Relaxed structures from a DFT study of the reaction O-SiCl3* + H2 → O-SiHCl2* + HCl (co-reactant's ligand exchange; following O-H* + SiCl4 → O-SiCl3* + HCl; the grafted Si is bonded to one O of the surface) on α-cristobalite SiO2(101) with 4.9 single silanols per nm²

They can include metastable forms, forms that only their symmetry keeps from distorting, and reference structures, such as a clean host or a free molecule. Many lattices were held, and may come from another functional. Learned potentials proposed many of the starting structures, and made any amorphous part.

A slab (3 Cl, 17 H, 64 O and 33 Si atoms), relaxed in r2SCAN+rVV10 with the first 40 atoms held:
117
Lattice="12.8567 0 0 -2.0524 12.6918 0 0 0 27.5" pbc="T T F"
H 7.08 2.814 6
H 3.353 5.987 6
H -0.375 9.16 6
H 8.755 12.333 6
H 1.73 0.184 6.474
H 10.859 3.357 6.474
H 7.132 6.53 6.474
H 3.405 9.703 6.474
O 5.86 1.102 7.332
O 2.133 4.275 7.332
O 11.262 7.448 7.332
O 7.535 10.621 7.332
Si 6.589 2.542 7.355
Si 2.862 5.715 7.355
Si -0.866 8.888 7.355
Si 8.264 12.061 7.355
Si 2.254 0.294 7.843
O 9.266 0.518 7.774
Si 11.383 3.467 7.843
O 5.539 3.691 7.774
Si 7.656 6.64 7.843
O 1.812 6.864 7.774
Si 3.929 9.813 7.843
O 10.942 10.037 7.774
O 0 2.816 7.898
O 9.129 5.989 7.898
O 5.402 9.162 7.898
O 1.675 12.335 7.898
Si 5.232 0.017 8.345
O 2.383 1.84 8.29
Si 1.505 3.19 8.345
O 11.512 5.013 8.29
Si 10.634 6.363 8.345
O 7.785 8.186 8.29
Si 6.907 9.536 8.345
O 4.058 11.358 8.29
O 7.806 2.577 8.414
O 4.078 5.75 8.414
O 0.351 8.923 8.414
O 9.48 12.096 8.414
Si 9.107 1.719 8.854
O 10.409 2.676 8.865
Si 5.379 4.893 8.854
O 6.681 5.848 8.865
Si 1.65 8.065 8.854
O 2.953 9.022 8.867
Si 10.775 11.238 8.85
O -0.772 12.187 8.869
O 5.244 0.636 9.841
O 1.529 3.828 9.824
O 10.666 7.012 9.819
O 6.937 10.179 9.821
O 10.533 10.663 10.341
O 8.926 1.147 10.353
O 5.192 4.329 10.358
O 1.455 7.491 10.353
O 0.114 2.125 11.24
O 9.22 5.322 11.211
O 5.469 8.511 11.218
Si 4.609 0.401 11.306
Si 0.868 3.56 11.266
Si 9.995 6.744 11.256
Si 6.261 9.926 11.258
O 1.738 11.687 11.277
O -0.169 4.751 11.605
O 8.965 7.939 11.596
O 5.247 11.133 11.593
O 3.606 1.617 11.664
Si 9.407 1.353 11.888
Si 5.681 4.545 11.889
Si 1.928 7.678 11.891
Si 11.033 10.836 11.869
O -0.353 10.184 12.023
O 10.881 0.74 12.125
O 7.152 3.93 12.128
O 3.409 7.088 12.125
O 9.529 2.919 12.27
O 5.795 6.111 12.272
O 2.027 9.245 12.291
Si 1.169 10.605 12.329
O -1.666 12.391 12.279
O 5.768 0.384 12.431
Si 12.431 1.094 12.38
O 2.033 3.602 12.384
Si 8.701 4.3 12.367
O 11.155 6.758 12.383
Si 4.952 7.483 12.367
O 7.42 9.929 12.386
Si -0.391 5.882 12.746
Si 8.729 9.055 12.749
O 8.352 0.578 12.83
Si 3.363 2.772 12.778
O 4.637 3.765 12.848
O 0.888 6.871 12.833
O 10.007 10.047 12.84
Si 5.059 12.231 12.777
O -0.199 1.784 13.84
O 8.927 5.01 13.818
O 5.151 8.197 13.821
O 1.312 11.295 13.794
H 0.693 1.709 14.21
O 2.985 2.142 14.226
H 9.829 4.96 14.168
O -0.744 5.167 14.167
H 6.051 8.178 14.177
O 8.378 8.328 14.163
H 4.885 10.534 14.222
O 4.895 11.499 14.209
H -0.375 4.289 14.324
H 8.728 7.44 14.306
H 3.631 1.622 14.719
H 11.36 8.416 14.946
H -1.052 7.872 15.197
Si 1.19 11.161 15.384
Cl -0.742 11.42 15.927
Cl 1.87 9.364 16.001
Cl 2.309 12.626 16.241

A slab (3 Cl, 17 H, 64 O and 33 Si atoms), relaxed in r2SCAN+rVV10 with the first 40 atoms held:
117
Lattice="12.8567 0 0 -2.0524 12.6918 0 0 0 27.5" pbc="T T F"
H 7.08 2.814 6
H 3.353 5.987 6
H -0.375 9.16 6
H 8.755 12.333 6
H 1.73 0.184 6.474
H 10.859 3.357 6.474
H 7.132 6.53 6.474
H 3.405 9.703 6.474
O 5.86 1.102 7.332
O 2.133 4.275 7.332
O 11.262 7.448 7.332
O 7.535 10.621 7.332
Si 6.589 2.542 7.355
Si 2.862 5.715 7.355
Si -0.866 8.888 7.355
Si 8.264 12.061 7.355
Si 2.254 0.294 7.843
O 9.266 0.518 7.774
Si 11.383 3.467 7.843
O 5.539 3.691 7.774
Si 7.656 6.64 7.843
O 1.812 6.864 7.774
Si 3.929 9.813 7.843
O 10.942 10.037 7.774
O 0 2.816 7.898
O 9.129 5.989 7.898
O 5.402 9.162 7.898
O 1.675 12.335 7.898
Si 5.232 0.017 8.345
O 2.383 1.84 8.29
Si 1.505 3.19 8.345
O 11.512 5.013 8.29
Si 10.634 6.363 8.345
O 7.785 8.186 8.29
Si 6.907 9.536 8.345
O 4.058 11.358 8.29
O 7.806 2.577 8.414
O 4.078 5.75 8.414
O 0.351 8.923 8.414
O 9.48 12.096 8.414
Si 1.648 8.064 8.849
Si 10.777 11.239 8.847
Si 9.107 1.719 8.853
O 10.409 2.675 8.865
Si 5.378 4.893 8.855
O 6.681 5.848 8.866
O 2.953 9.02 8.869
O -0.771 12.188 8.868
O 5.259 0.644 9.838
O 1.545 3.838 9.819
O 10.651 7.004 9.827
O 6.942 10.162 9.83
O 8.936 1.132 10.35
O 1.426 7.478 10.337
O 10.549 10.665 10.336
O 5.18 4.327 10.357
O 0.146 2.12 11.218
Si 4.643 0.387 11.304
Si 0.894 3.556 11.261
O 9.252 5.328 11.275
Si 10.021 6.753 11.291
O 5.512 8.492 11.274
Si 6.316 9.898 11.289
O 1.82 11.649 11.273
O -0.147 4.735 11.616
O 5.289 11.101 11.631
O 3.61 1.567 11.684
O 9.005 7.95 11.659
Si 11.093 10.842 11.847
Si 9.452 1.344 11.873
Si 5.7 4.507 11.883
Si 1.96 7.631 11.856
O 3.439 7.013 11.999
O -0.294 10.176 11.965
O 10.925 0.72 12.095
O 7.171 3.874 12.063
O 9.566 2.906 12.251
O 5.811 6.062 12.31
O 2.086 9.196 12.27
Si 1.23 10.557 12.298
O -1.594 12.399 12.25
O 5.817 0.391 12.419
Si 12.473 1.085 12.355
O 2.064 3.586 12.376
Si 8.704 4.268 12.378
O 11.213 6.765 12.385
Si 4.958 7.428 12.371
O 7.48 9.918 12.404
O 8.411 0.563 12.835
Si 3.38 2.742 12.781
O 4.674 3.704 12.846
Si -0.353 5.87 12.757
O 0.941 6.843 12.833
Si 8.813 9.085 12.808
O 10.085 10.083 12.845
Si 5.106 12.236 12.763
O -0.172 1.775 13.818
O 1.357 11.221 13.784
O 8.809 4.894 13.869
O 5.148 8.029 13.868
H 4.91 8.948 14.045
H 0.726 1.733 14.178
O 2.985 2.122 14.232
H 9.689 5.09 14.214
O -0.682 5.166 14.185
O 4.92 11.417 14.159
H -0.402 4.25 14.302
O 8.685 8.457 14.289
H 7.925 7.893 14.465
H 3.614 1.567 14.707
H 2.746 5.657 14.734
H 3.43 5.813 14.985
H 4.785 11.903 14.976
Si 1.307 10.936 15.355
Cl 2.242 9.211 15.826
Cl -0.603 10.908 15.995
Cl 2.292 12.482 16.271

A slab (3 Cl, 17 H, 64 O and 33 Si atoms), relaxed in r2SCAN+rVV10 with the first 40 atoms held:
117
Lattice="12.8567 0 0 -2.0524 12.6918 0 0 0 27.5" pbc="T T F"
H 7.08 2.814 6
H 3.353 5.987 6
H -0.375 9.16 6
H 8.755 12.333 6
H 1.73 0.184 6.474
H 10.859 3.357 6.474
H 7.132 6.53 6.474
H 3.405 9.703 6.474
O 5.86 1.102 7.332
O 2.133 4.275 7.332
O 11.262 7.448 7.332
O 7.535 10.621 7.332
Si 6.589 2.542 7.355
Si 2.862 5.715 7.355
Si -0.866 8.888 7.355
Si 8.264 12.061 7.355
Si 2.254 0.294 7.843
O 9.266 0.518 7.774
Si 11.383 3.467 7.843
O 5.539 3.691 7.774
Si 7.656 6.64 7.843
O 1.812 6.864 7.774
Si 3.929 9.813 7.843
O 10.942 10.037 7.774
O 0 2.816 7.898
O 9.129 5.989 7.898
O 5.402 9.162 7.898
O 1.675 12.335 7.898
Si 5.232 0.017 8.345
O 2.383 1.84 8.29
Si 1.505 3.19 8.345
O 11.512 5.013 8.29
Si 10.634 6.363 8.345
O 7.785 8.186 8.29
Si 6.907 9.536 8.345
O 4.058 11.358 8.29
O 7.806 2.577 8.414
O 4.078 5.75 8.414
O 0.351 8.923 8.414
O 9.48 12.096 8.414
Si 10.775 11.238 8.85
Si 9.108 1.719 8.855
O 10.409 2.676 8.865
Si 5.379 4.893 8.854
O 6.681 5.849 8.866
Si 1.651 8.065 8.852
O 2.952 9.023 8.868
O -0.772 12.187 8.869
O 5.247 0.637 9.84
O 1.525 3.831 9.824
O 10.668 7.012 9.82
O 6.931 10.183 9.82
O 1.462 7.48 10.348
O 10.531 10.661 10.338
O 8.93 1.146 10.354
O 5.192 4.326 10.357
O 9.221 5.33 11.216
O 5.466 8.519 11.223
Si 4.609 0.414 11.304
O 0.112 2.138 11.252
Si 0.867 3.572 11.269
Si 9.994 6.752 11.257
Si 6.259 9.934 11.261
O 1.727 11.708 11.285
O -0.165 4.768 11.611
O 8.964 7.947 11.593
O 5.245 11.14 11.603
O 3.61 1.636 11.652
Si 9.411 1.357 11.889
Si 5.684 4.547 11.886
Si 1.935 7.683 11.884
Si 11.034 10.837 11.864
O -0.352 10.184 12.012
O 10.883 0.743 12.135
O 7.153 3.931 12.127
O 3.413 7.09 12.134
O 9.533 2.924 12.264
O 5.801 6.113 12.261
O 2.038 9.255 12.256
Si 1.169 10.607 12.32
O -1.662 12.393 12.267
O 5.767 0.398 12.429
Si 12.435 1.096 12.385
O 2.035 3.618 12.386
Si 8.702 4.302 12.366
O 11.153 6.773 12.387
Si 4.957 7.485 12.37
O 7.422 9.938 12.386
Si -0.39 5.902 12.749
Si 8.73 9.062 12.748
O 8.353 0.587 12.832
Si 3.364 2.782 12.774
O 0.888 6.894 12.832
O 10.008 10.053 12.838
Si 5.057 12.245 12.782
O 4.638 3.775 12.85
O 8.925 5.007 13.821
O 5.166 8.187 13.827
O 1.312 11.263 13.804
O -0.188 1.766 13.851
H 0.717 1.729 14.193
O 2.981 2.138 14.215
H 9.826 4.952 14.173
O -0.751 5.202 14.174
H 6.074 8.185 14.167
O 8.375 8.332 14.158
H 4.859 10.565 14.25
O 4.882 11.529 14.22
H 8.711 7.437 14.293
H -0.328 4.363 14.384
H 3.598 1.555 14.674
Si 1.295 10.938 15.374
Cl 2.41 9.305 15.782
Cl -0.614 10.645 15.974
Cl 2.07 12.545 16.349
H 1.529 10.094 18.961
H 0.875 10.423 19.095

A slab (3 Cl, 15 H, 64 O and 33 Si atoms), relaxed in r2SCAN+rVV10 with the first 40 atoms held:
115
Lattice="12.8567 0 0 -2.0524 12.6918 0 0 0 27.5" pbc="T T F"
H 7.08 2.814 6
H 3.353 5.987 6
H -0.375 9.16 6
H 8.755 12.333 6
H 1.73 0.184 6.474
H 10.859 3.357 6.474
H 7.132 6.53 6.474
H 3.405 9.703 6.474
O 5.86 1.102 7.332
O 2.133 4.275 7.332
O 11.262 7.448 7.332
O 7.535 10.621 7.332
Si 6.589 2.542 7.355
Si 2.862 5.715 7.355
Si -0.866 8.888 7.355
Si 8.264 12.061 7.355
Si 2.254 0.294 7.843
O 9.266 0.518 7.774
Si 11.383 3.467 7.843
O 5.539 3.691 7.774
Si 7.656 6.64 7.843
O 1.812 6.864 7.774
Si 3.929 9.813 7.843
O 10.942 10.037 7.774
O 0 2.816 7.898
O 9.129 5.989 7.898
O 5.402 9.162 7.898
O 1.675 12.335 7.898
Si 5.232 0.017 8.345
O 2.383 1.84 8.29
Si 1.505 3.19 8.345
O 11.512 5.013 8.29
Si 10.634 6.363 8.345
O 7.785 8.186 8.29
Si 6.907 9.536 8.345
O 4.058 11.358 8.29
O 7.806 2.577 8.414
O 4.078 5.75 8.414
O 0.351 8.923 8.414
O 9.48 12.096 8.414
Si 1.649 8.064 8.849
Si 10.777 11.239 8.847
Si 9.108 1.718 8.853
O 10.409 2.675 8.865
Si 5.378 4.893 8.855
O 6.681 5.848 8.867
O 2.953 9.021 8.87
O -0.771 12.189 8.868
O 5.261 0.643 9.838
O 1.54 3.838 9.819
O 10.646 7.007 9.825
O 6.941 10.165 9.828
O 8.937 1.13 10.349
O 1.434 7.476 10.339
O 10.551 10.663 10.336
O 5.182 4.326 10.356
O 0.132 2.133 11.226
Si 4.641 0.392 11.304
Si 0.887 3.565 11.264
O 9.243 5.34 11.281
Si 10.013 6.764 11.29
O 5.497 8.504 11.27
Si 6.306 9.908 11.284
O 1.805 11.662 11.273
O -0.146 4.751 11.62
O 5.282 11.115 11.617
O 3.616 1.582 11.676
O 8.998 7.963 11.653
Si 11.089 10.848 11.848
Si 9.45 1.35 11.872
Si 5.7 4.514 11.881
Si 1.959 7.638 11.86
O 3.435 7.018 12.025
O -0.299 10.181 11.977
O 10.919 0.723 12.105
O 7.168 3.879 12.071
O 9.565 2.913 12.241
O -1.597 12.406 12.243
O 5.815 6.072 12.295
O 2.086 9.207 12.26
Si 1.226 10.565 12.3
O 5.809 0.388 12.425
Si 12.468 1.089 12.36
O 2.059 3.591 12.377
Si 8.702 4.274 12.381
O 11.207 6.782 12.381
Si 4.96 7.436 12.371
O 7.468 9.928 12.401
O 8.403 0.576 12.836
Si 3.379 2.752 12.777
O 4.665 3.724 12.847
Si -0.361 5.888 12.759
O 0.934 6.86 12.837
Si 8.802 9.097 12.804
O 10.074 10.095 12.844
Si 5.105 12.242 12.759
O -0.173 1.766 13.828
O 1.366 11.223 13.787
O 8.813 4.891 13.874
O 5.171 8.034 13.867
H 4.932 8.952 14.048
H 0.728 1.732 14.179
O 2.99 2.125 14.228
H 9.694 5.097 14.212
O -0.71 5.191 14.185
O 4.936 11.411 14.151
H -0.388 4.295 14.335
O 8.668 8.468 14.284
H 7.886 7.936 14.465
H 3.616 1.559 14.692
H 4.938 11.884 14.987
Si 1.383 10.935 15.358
Cl 2.39 9.241 15.796
Cl -0.503 10.833 16.061
Cl 2.339 12.511 16.249

A slab (2 Cl, 16 H, 64 O and 33 Si atoms), relaxed in r2SCAN+rVV10 with the first 40 atoms held:
115
Lattice="12.8567 0 0 -2.0524 12.6918 0 0 0 27.5" pbc="T T F"
H 7.08 2.814 6
H 3.353 5.987 6
H -0.375 9.16 6
H 8.755 12.333 6
H 1.73 0.184 6.474
H 10.859 3.357 6.474
H 7.132 6.53 6.474
H 3.405 9.703 6.474
O 5.86 1.102 7.332
O 2.133 4.275 7.332
O 11.262 7.448 7.332
O 7.535 10.621 7.332
Si 6.589 2.542 7.355
Si 2.862 5.715 7.355
Si -0.866 8.888 7.355
Si 8.264 12.061 7.355
Si 2.254 0.294 7.843
O 9.266 0.518 7.774
Si 11.383 3.467 7.843
O 5.539 3.691 7.774
Si 7.656 6.64 7.843
O 1.812 6.864 7.774
Si 3.929 9.813 7.843
O 10.942 10.037 7.774
O 0 2.816 7.898
O 9.129 5.989 7.898
O 5.402 9.162 7.898
O 1.675 12.335 7.898
Si 5.232 0.017 8.345
O 2.383 1.84 8.29
Si 1.505 3.19 8.345
O 11.512 5.013 8.29
Si 10.634 6.363 8.345
O 7.785 8.186 8.29
Si 6.907 9.536 8.345
O 4.058 11.358 8.29
O 7.806 2.577 8.414
O 4.078 5.75 8.414
O 0.351 8.923 8.414
O 9.48 12.096 8.414
Si 9.107 1.719 8.855
O 10.409 2.676 8.865
Si 5.379 4.893 8.854
O 6.681 5.849 8.865
Si 1.651 8.065 8.853
O 2.953 9.022 8.868
Si 10.776 11.238 8.851
O -0.772 12.188 8.868
O 5.24 0.636 9.84
O 1.528 3.837 9.82
O 10.668 7.011 9.82
O 6.936 10.179 9.822
O 10.539 10.663 10.342
O 8.927 1.148 10.355
O 5.19 4.326 10.357
O 1.456 7.486 10.351
O 0.117 2.134 11.236
O 9.217 5.329 11.216
O 5.46 8.52 11.221
Si 4.603 0.412 11.306
Si 0.866 3.571 11.262
Si 9.992 6.751 11.256
Si 6.258 9.932 11.259
O 1.735 11.698 11.295
O -0.175 4.761 11.599
O 8.963 7.948 11.59
O 5.249 11.144 11.591
O 3.601 1.629 11.657
Si 9.409 1.358 11.89
Si 5.677 4.545 11.889
Si 1.928 7.677 11.888
Si 11.036 10.842 11.871
O -0.349 10.195 12.033
O 10.885 0.752 12.131
O 7.148 3.933 12.13
O 3.408 7.087 12.13
O 9.525 2.925 12.271
O 5.795 6.113 12.264
O 2.028 9.243 12.286
Si 1.174 10.608 12.346
O -1.667 12.399 12.275
O 5.77 0.409 12.424
Si 12.436 1.105 12.379
O 2.032 3.624 12.378
Si 8.697 4.305 12.368
O 11.151 6.769 12.387
Si 4.951 7.484 12.367
O 7.415 9.933 12.39
Si -0.396 5.888 12.744
Si 8.729 9.06 12.747
O 8.358 0.576 12.833
Si 3.354 2.78 12.776
O 4.631 3.77 12.85
O 0.884 6.876 12.832
O 10.004 10.055 12.838
Si 5.052 12.246 12.769
O -0.185 1.798 13.835
O 8.923 5.015 13.82
O 5.165 8.191 13.823
O 1.331 11.262 13.825
H 0.722 1.762 14.177
O 2.954 2.145 14.215
H 9.824 4.958 14.172
O -0.756 5.172 14.162
H 6.066 8.145 14.177
O 8.375 8.323 14.155
H 5.013 10.562 14.236
O 4.827 11.508 14.194
H -0.376 4.302 14.332
H 8.718 7.43 14.285
H 3.548 1.541 14.679
Si 1.66 10.908 15.363
H 2.723 9.911 15.51
Cl -0.03 10.218 16.254
Cl 2.218 12.645 16.286

A slab (2 Cl, 16 H, 64 O and 33 Si atoms), relaxed in r2SCAN+rVV10 with the first 40 atoms held:
115
Lattice="12.8567 0 0 -2.0524 12.6918 0 0 0 27.5" pbc="T T F"
H 7.08 2.814 6
H 3.353 5.987 6
H -0.375 9.16 6
H 8.755 12.333 6
H 1.73 0.184 6.474
H 10.859 3.357 6.474
H 7.132 6.53 6.474
H 3.405 9.703 6.474
O 5.86 1.102 7.332
O 2.133 4.275 7.332
O 11.262 7.448 7.332
O 7.535 10.621 7.332
Si 6.589 2.542 7.355
Si 2.862 5.715 7.355
Si -0.866 8.888 7.355
Si 8.264 12.061 7.355
Si 2.254 0.294 7.843
O 9.266 0.518 7.774
Si 11.383 3.467 7.843
O 5.539 3.691 7.774
Si 7.656 6.64 7.843
O 1.812 6.864 7.774
Si 3.929 9.813 7.843
O 10.942 10.037 7.774
O 0 2.816 7.898
O 9.129 5.989 7.898
O 5.402 9.162 7.898
O 1.675 12.335 7.898
Si 5.232 0.017 8.345
O 2.383 1.84 8.29
Si 1.505 3.19 8.345
O 11.512 5.013 8.29
Si 10.634 6.363 8.345
O 7.785 8.186 8.29
Si 6.907 9.536 8.345
O 4.058 11.358 8.29
O 7.806 2.577 8.414
O 4.078 5.75 8.414
O 0.351 8.923 8.414
O 9.48 12.096 8.414
Si 9.107 1.719 8.855
O 10.409 2.676 8.865
Si 5.379 4.893 8.854
O 6.681 5.848 8.866
Si 1.651 8.065 8.853
O 2.953 9.022 8.868
Si 10.775 11.238 8.851
O -0.772 12.187 8.868
O 5.24 0.635 9.842
O 1.527 3.835 9.82
O 10.67 7.01 9.82
O 6.938 10.179 9.821
O 10.535 10.665 10.342
O 8.927 1.151 10.356
O 5.188 4.329 10.357
O 1.457 7.488 10.351
O 0.113 2.131 11.236
O 9.217 5.326 11.212
O 5.457 8.519 11.215
Si 4.605 0.407 11.308
Si 0.863 3.567 11.26
Si 9.993 6.748 11.255
Si 6.257 9.93 11.256
O 1.733 11.694 11.288
O -0.177 4.758 11.596
O 8.963 7.944 11.586
O 5.248 11.142 11.587
O 3.604 1.625 11.663
Si 9.404 1.359 11.893
Si 5.674 4.548 11.889
Si 1.924 7.68 11.89
Si 11.03 10.84 11.872
O -0.355 10.192 12.031
O 10.88 0.753 12.137
O 7.145 3.935 12.129
O 3.405 7.091 12.133
O 9.52 2.925 12.278
O 5.792 6.116 12.265
O 2.021 9.245 12.29
Si 1.168 10.61 12.341
O -1.672 12.396 12.279
O 5.768 0.395 12.43
Si 12.432 1.104 12.382
O 2.03 3.618 12.376
Si 8.694 4.306 12.367
O 11.149 6.764 12.388
Si 4.949 7.488 12.365
O 7.413 9.927 12.389
Si -0.397 5.884 12.743
Si 8.726 9.054 12.745
O 8.352 0.577 12.834
Si 3.354 2.78 12.776
O 4.629 3.773 12.849
O 0.881 6.875 12.83
O 9.999 10.051 12.838
Si 5.054 12.236 12.774
O -0.186 1.801 13.836
O 8.917 5.026 13.816
O 5.163 8.201 13.819
O 1.321 11.279 13.811
H 0.717 1.752 14.185
O 2.955 2.153 14.219
H 9.816 4.967 14.171
O -0.752 5.164 14.16
H 6.067 8.168 14.167
O 8.375 8.311 14.151
H 4.966 10.531 14.212
O 4.862 11.491 14.197
H -0.388 4.283 14.315
H 8.694 7.406 14.263
H 3.572 1.592 14.708
Si 1.315 11.069 15.406
H 2.015 9.85 15.819
Cl -0.613 11.014 16.046
Cl 2.242 12.678 16.26

A slab (2 Cl, 16 H, 64 O and 33 Si atoms), relaxed in r2SCAN+rVV10 with the first 40 atoms held:
115
Lattice="12.8567 0 0 -2.0524 12.6918 0 0 0 27.5" pbc="T T F"
H 7.08 2.814 6
H 3.353 5.987 6
H -0.375 9.16 6
H 8.755 12.333 6
H 1.73 0.184 6.474
H 10.859 3.357 6.474
H 7.132 6.53 6.474
H 3.405 9.703 6.474
O 5.86 1.102 7.332
O 2.133 4.275 7.332
O 11.262 7.448 7.332
O 7.535 10.621 7.332
Si 6.589 2.542 7.355
Si 2.862 5.715 7.355
Si -0.866 8.888 7.355
Si 8.264 12.061 7.355
Si 2.254 0.294 7.843
O 9.266 0.518 7.774
Si 11.383 3.467 7.843
O 5.539 3.691 7.774
Si 7.656 6.64 7.843
O 1.812 6.864 7.774
Si 3.929 9.813 7.843
O 10.942 10.037 7.774
O 0 2.816 7.898
O 9.129 5.989 7.898
O 5.402 9.162 7.898
O 1.675 12.335 7.898
Si 5.232 0.017 8.345
O 2.383 1.84 8.29
Si 1.505 3.19 8.345
O 11.512 5.013 8.29
Si 10.634 6.363 8.345
O 7.785 8.186 8.29
Si 6.907 9.536 8.345
O 4.058 11.358 8.29
O 7.806 2.577 8.414
O 4.078 5.75 8.414
O 0.351 8.923 8.414
O 9.48 12.096 8.414
Si 10.774 11.238 8.848
Si 9.108 1.719 8.854
O 10.409 2.676 8.864
Si 5.379 4.893 8.854
O 6.681 5.848 8.865
Si 1.65 8.065 8.854
O 2.953 9.021 8.868
O -0.772 12.186 8.87
O 5.248 0.631 9.843
O 1.532 3.826 9.826
O 10.675 7.013 9.819
O 6.934 10.18 9.822
O 10.512 10.661 10.333
O 8.933 1.146 10.353
O 5.193 4.325 10.356
O 1.453 7.492 10.353
O 0.139 2.105 11.241
O 9.24 5.313 11.204
O 5.489 8.501 11.224
Si 4.623 0.384 11.31
Si 0.882 3.545 11.271
Si 10.009 6.737 11.256
Si 6.274 9.92 11.267
O 1.762 11.666 11.282
O -0.16 4.728 11.624
O 8.973 7.924 11.6
O 5.257 11.121 11.618
O 3.613 1.594 11.671
Si 9.423 1.35 11.886
Si 5.693 4.535 11.885
Si 1.936 7.671 11.89
Si 11.036 10.816 11.852
O -0.349 10.159 11.965
O 10.897 0.732 12.12
O 7.167 3.923 12.112
O 3.419 7.079 12.105
O 9.548 2.916 12.269
O 5.803 6.098 12.275
O 2.03 9.233 12.305
Si 1.161 10.588 12.323
O -1.654 12.367 12.28
O 5.784 0.377 12.432
Si 12.448 1.075 12.377
O 2.049 3.583 12.39
Si 8.715 4.293 12.359
O 11.171 6.753 12.382
Si 4.959 7.472 12.366
O 7.442 9.924 12.385
O 8.37 0.581 12.832
Si 3.382 2.755 12.781
O 4.657 3.746 12.846
Si -0.38 5.873 12.752
O 0.905 6.854 12.832
Si 8.743 9.041 12.754
O 10.027 10.028 12.841
Si 5.079 12.233 12.791
O -0.181 1.758 13.841
O 8.933 5.01 13.809
O 5.138 8.179 13.824
O 1.24 11.274 13.791
H 0.726 1.735 14.181
O 3.009 2.127 14.234
H 9.832 4.955 14.166
O -0.747 5.178 14.179
H 6.036 8.188 14.185
O 8.393 8.312 14.165
O 4.947 11.533 14.24
H 8.706 7.407 14.284
H 4.794 10.581 14.269
H -0.357 4.317 14.367
H 3.666 1.636 14.742
Si 0.689 11.296 15.303
H -0.656 11.876 15.377
Cl 0.659 9.417 16.066
Cl 1.97 12.459 16.387

A slab (2 Cl, 16 H, 64 O and 33 Si atoms), relaxed in r2SCAN+rVV10 with the first 40 atoms held:
115
Lattice="12.8567 0 0 -2.0524 12.6918 0 0 0 27.5" pbc="T T F"
H 7.08 2.814 6
H 3.353 5.987 6
H -0.375 9.16 6
H 8.755 12.333 6
H 1.73 0.184 6.474
H 10.859 3.357 6.474
H 7.132 6.53 6.474
H 3.405 9.703 6.474
O 5.86 1.102 7.332
O 2.133 4.275 7.332
O 11.262 7.448 7.332
O 7.535 10.621 7.332
Si 6.589 2.542 7.355
Si 2.862 5.715 7.355
Si -0.866 8.888 7.355
Si 8.264 12.061 7.355
Si 2.254 0.294 7.843
O 9.266 0.518 7.774
Si 11.383 3.467 7.843
O 5.539 3.691 7.774
Si 7.656 6.64 7.843
O 1.812 6.864 7.774
Si 3.929 9.813 7.843
O 10.942 10.037 7.774
O 0 2.816 7.898
O 9.129 5.989 7.898
O 5.402 9.162 7.898
O 1.675 12.335 7.898
Si 5.232 0.017 8.345
O 2.383 1.84 8.29
Si 1.505 3.19 8.345
O 11.512 5.013 8.29
Si 10.634 6.363 8.345
O 7.785 8.186 8.29
Si 6.907 9.536 8.345
O 4.058 11.358 8.29
O 7.806 2.577 8.414
O 4.078 5.75 8.414
O 0.351 8.923 8.414
O 9.48 12.096 8.414
Si 9.106 1.719 8.853
O 10.409 2.675 8.866
Si 5.38 4.894 8.853
O 6.681 5.849 8.865
Si 1.651 8.065 8.853
O 2.953 9.022 8.868
Si 10.776 11.238 8.85
O -0.772 12.188 8.869
O 5.243 0.628 9.845
O 1.532 3.825 9.826
O 10.671 7.012 9.82
O 6.939 10.182 9.82
O 8.913 1.148 10.35
O 10.536 10.66 10.34
O 5.197 4.328 10.357
O 1.455 7.486 10.35
O 0.111 2.13 11.246
O 9.235 5.32 11.215
O 5.471 8.513 11.213
Si 4.613 0.401 11.314
Si 0.876 3.558 11.271
Si 10.003 6.745 11.259
Si 6.264 9.928 11.258
O 1.74 11.69 11.305
O -0.158 4.755 11.608
O 8.97 7.936 11.6
O 5.251 11.134 11.597
O 3.616 1.623 11.665
Si 9.408 1.349 11.88
Si 5.691 4.546 11.886
Si 1.935 7.676 11.886
Si 11.036 10.835 11.867
O -0.351 10.181 12.026
O 10.88 0.725 12.094
O 7.161 3.931 12.125
O 3.416 7.082 12.116
O 9.539 2.914 12.266
O 5.807 6.113 12.265
O 2.034 9.24 12.286
Si 1.171 10.598 12.346
O -1.662 12.392 12.272
O 5.776 0.388 12.435
Si 12.425 1.089 12.373
O 2.04 3.598 12.391
Si 8.711 4.295 12.365
O 11.164 6.764 12.387
Si 4.957 7.482 12.36
O 7.423 9.926 12.386
Si -0.382 5.885 12.747
O 8.36 0.579 12.833
Si 3.375 2.774 12.784
O 4.646 3.773 12.847
O 0.897 6.875 12.835
Si 8.733 9.054 12.75
O 10.008 10.049 12.838
Si 5.066 12.234 12.781
O -0.235 1.774 13.838
O 8.935 5.001 13.82
O 5.151 8.195 13.816
O 1.312 11.243 13.829
O 3.022 2.144 14.236
H 9.838 4.949 14.169
O -0.741 5.176 14.17
H 6.052 8.18 14.171
O 8.383 8.326 14.164
H 4.899 10.538 14.221
O 4.911 11.502 14.214
H 0.606 1.598 14.281
H -0.347 4.314 14.349
H 8.71 7.427 14.29
H 3.684 1.646 14.729
Si 0.994 11.208 15.403
Cl -0.956 11.709 15.703
H 1.255 9.896 16.001
Cl 2.185 12.591 16.317
